Calculated properties

compound  symmetry  system  method  result
CaCuAs  P-6m2  (11-20) surface, 10.2 Å film  r²SCAN  D(E) averaged from about 0.2 eV below to about 0.2 eV above E_F 0.120 states/eV per atom
PdIrLa2  Fm-3m  -  LDA  D(E) averaged from about 0.2 eV below to about 0.2 eV above E_F 0.636 states/eV per atom; average band velocity magnitude at E_F 5.330 10⁵ m/s